cubic rhodium aluminide (Pm-3m, no. 221), Pd solute, chemical-potential range limited by precipitation of the pure elements or by vacancies forming spontaneously, without other compounds as competing phases
functional: PBEsol on r2SCAN geometries
remark: the same calculation in r2SCAN missed its lab check; this route is in doubt
Rh-rich equilibrium activation enthalpy of diffusion via V_Rh, with its most stable site as the zero of energy: 6.28 eV
activation energy for Rh-vacancy-mediated diffusion at equilibrium under Al-rich conditions, referenced to the most stable site: 3.36 eV